With DFT-r2SCAN, we obtain for Sr3Pd6Al2 (#229) a PDOS(E_F) of strontium 4d orbitals per eV per atom of Sr of 0.44, a PDOS(E_F) of palladium 4d orbitals per eV per atom of Pd of 0.17 and a PDOS(E_F) of aluminum 3p orbitals per eV per atom of Al of 0.48.
Calculations on Sr2Sn2Bi (#65) with r2SCAN+rVV10 yield a PDOS(E_F) of strontium 4d orbitals per eV per atom of Sr of 0.24, a PDOS(E_F) of tin 5s orbitals per eV per atom of Sn of 0.040, a PDOS(E_F) of tin 5p orbitals per eV per atom of Sn of 0.28, a PDOS(E_F) of bismuth 6s orbitals per eV per atom of Bi of 0.025 and a PDOS(E_F) of bismuth 6p orbitals per eV per atom of Bi of 0.26.
Calculations on Sr2Mg3AlSn4 (#115) with DFT-r2SCAN yield a PDOS(E_F) of strontium 4d orbitals per eV per atom of Sr of 0.14, a PDOS(E_F) of aluminum 3p orbitals per eV per atom of Al of 0.21, a PDOS(E_F) of tin 5s orbitals per eV per atom of Sn of 0.050 and a PDOS(E_F) of tin 5p orbitals per eV per atom of Sn of 0.21.
Calculations on TiNb6Mo3 (#11) with DFT-r2SCAN yield a PDOS(E_F) of titanium 3d orbitals per eV per atom of Ti of 1.39, a PDOS(E_F) of niobium 4d orbitals per eV per atom of Nb of 0.76 and a PDOS(E_F) of molybdenum 4d orbitals per eV per atom of Mo of 0.62.